[ωB97M-V//ωB97X-D3(BJ)] the gas-phase dissociative electron attachment e⁻ + Ir(acac)(C2H4) → Ir(acac)⁻ + C2H4, acac: acetylacetonato (remark: not checked against measurements; a ground state's spin is unsure): thermochemical threshold at 0 K = 1.74 eV
[rev-vdW-DF2] CH2CHCHCH2* dissociation to CH2CHCHCH* + H* at the (110) surface of molybdenum (remark: this method missed its lab check): activation energy (Ea) relative to the adsorbed reactant state = 0.60 eV, transition-state level on the energy profile, with the gas-phase reactant as zero = -2.30 eV